Computed values

Formula  Symmetry  System  Method  Result
SrBiCuS$_3$  P2$_1$/m, #11  -  DFT (r2SCAN)  first moment of the normalized strontium partial phonon density of states 107 cm⁻¹; first moment of the normalized bismuth partial phonon density of states 76 cm⁻¹; first moment of the normalized copper partial phonon density of states 96 cm⁻¹; first moment of the normalized sulfur partial phonon density of states 204 cm⁻¹
LiBNH$_5$  Pbca, #61  electrons as charge carriers  r2SCAN with spin–orbit coupling  S at carrier concentration 1e+18 cm⁻³ and T = 300 K -426 μV/K; S at carrier concentration 1e+19 cm⁻³ and T = 300 K -234 μV/K; S at carrier concentration 1e+20 cm⁻³ and T = 300 K -83 μV/K